Within r2SCAN, Sr- and Nb-codoped o-HfO2 (Pca2₁), Sr at 3.12% and Nb at 6.25% of the cation sublattice (stress-free, one quasi-random Hf29Nb2SrO64 cell, single domain, axis 1 the long one and 3 along the polarization as counted from fluorite) (remark: not checked against measurements) is found to have a piezoelectric constant e33 of -1.30 C/m², a piezoelectric constant e31 of -2.12 C/m², a piezoelectric constant e32 of -1.55 C/m², a piezoelectric constant e15 of -0.29 C/m² and a piezoelectric constant e24 of 0.72 C/m².
Within PBEsol + harmonic transition-state theory on rescaled r2SCAN geometries and vibrations, He interstitial migration in cubic platinum (Pt) (space group Fm-3m) (remark: not checked against measurements; run without spin, though r2SCAN would give the crystal moments; in at least one functional the barrier is too small to resolve; rough, as the barrier is comparable to kT; most of the impurity would be trapped at vacancies, so a measured diffusivity would be lower) is found to have a log10 of the diffusivity in m²/s (100 °C) of -7.0, a log10 of the diffusivity in m²/s (400 °C) of -6.9, a log10 of the diffusivity in m²/s (800 °C) of -6.9, an activation energy of diffusion (Arrhenius slope at 400 °C) of 0.01 eV and a log10 of the diffusion prefactor D0 in m²/s (400 °C) of -6.9.
SiBr4 on clean monoclinic HfO2(-111) (coverage 0.76 per nm², reacted: split into SiBr3 (on Hf and O) and Br (on Hf), 1 Br-Si bond opened) was studied in ωB97M-V//r2SCAN+rVV10 (remark: not checked against measurements; other products may be lower), where its reactive adsorption energy from the gas (negative if exothermic) equals -3.35 eV.
N out-diffusion at the (111) face of ferromagnetic nickel (the most weakly bound atom of an adsorbed layer of 4.2 N atoms/nm² (2 per cell), with the others left on the surface, from its most stable site 2.15 to 4.3 Å deep to that up to 2.15 Å deep) was studied in RPBE on rescaled rev-vdW-DF2 geometries (remark: not checked against measurements), where its overall barrier (without zero-point energy) equals 1.55 eV.
Within PBEsol on r2SCAN geometries, a Si_Al center in cubic IrAl (space group Pm-3m) (remark: not checked against measurements) is found to have a solution energy (against bulk Si and bulk Al) of 1.23 eV.
Within LAK on r2SCAN geometries, Si:Cd (Fd-3m, [Cd] = 7.7×10²⁰ cm⁻³, 1.56% of Si sites) (periodic array of neutral dopants, at the undoped r2SCAN lattice, no spin-orbit coupling) (remark: not checked against measurements; its carriers are neither clearly free nor bound; the valence band edge is ill-defined) is found to have a computed mean energy of the minority-spin impurity band in the gap (above the valence band edge) of 0.41 eV, a computed bottom of the minority-spin impurity band in the gap (above the valence band edge) of 0.26 eV, a computed top of the minority-spin impurity band in the gap (above the valence band edge) of 0.62 eV, a filling of the minority-spin impurity band in the gap of 7 %, a share on Cd of the minority-spin impurity band in the gap of 20 % and a share on Cd's neighbors of the minority-spin impurity band in the gap of 32 %.
The reaction Al-N + CH3OH → Al-OCH3 + H-N of one molecule with one Al-N bond in AlN (amorphous) (at one 1.9 Å bond picked for a low transition state, with the attacked Al bonded to 4 N, and the leaving N to 5 Al at angles of 85°, 96°, 104° and 133° to the bond) was studied in r2SCAN+rVV10 (remark: not checked against measurements; a learned potential made the glass; other bonds change too; the search is unsure in glasses with a metal), where its energy of the molecule beside the bond before it reacts (relative to the free gas and the empty glass) equals 2.71 eV.
Within r2SCAN, S substituting for P at the P-core Lomer edge dislocation in cubic indium monophosphide (InP) (space group F-43m) (Burgers vector 1/2⟨110⟩, line along ⟨110⟩, glide plane (001), core structure: 5/7 ring, one defect per 16.7 Å of line) (remark: the crystal between the cell's cores is strongly sheared) is found to have a distance from S to its nearest atom (at the core, charge +1) of 2.53 Å, a Löwdin charge of S (at the core, charge +1) of -0.25 e, a distance of its best site from the core's centre (charge +1) of 3.4 Å and an excess Voronoi volume of its best site in the clean core (charge +1) of -10.0 %.